Compound; Symmetry; Theory; net magnetic moment μ [μB/atom]
Cs2TeO3; P-3; r²SCAN; 0.00
GeSbAsO6; P312; HSE; 0.00